Calculated properties

Task: estimate the r2SCAN result for Ge on Si's site with added H near the interface of amorphous SiO2 on amorphous InGaZnO4 (model 2) (2.5 Å into the amorphous SiO2 from interface 1) (remark: one site in one model; not checked against measurements).
Answer: binding energy (positive if bound) relative to interstitial H 5.0 Å into the amorphous SiO2 (Fermi level at the VBM of amorphous InGaZnO4) 0.57 eV, binding energy (positive if bound) relative to interstitial H 5.0 Å into the amorphous SiO2 (Fermi level at mid-gap of amorphous InGaZnO4) 0.57 eV and binding energy (positive if bound) relative to interstitial H 5.0 Å into the amorphous SiO2 (Fermi level at the CBM of amorphous InGaZnO4) 0.57 eV